{"compound": "AlN", "system": "boron-germanium pair (B_Al–Ge_Al), charge 0, spin 1/2, about C1 symmetry, nucleus: Al with 4 N at 1.88 to 1.89 Å, 3.18 Å from the atom with the most spin", "method": "HSE06", "remark": "this charge is never the stable one; the isotropic part lacks core polarization", "smallest-magnitude principal value of the ²⁷Al hyperfine tensor [MHz]": 15.0, "intermediate-magnitude principal component of A(²⁷Al) [MHz]": 15.1, "largest-magnitude principal value of the ²⁷Al hyperfine tensor [MHz]": 19.1}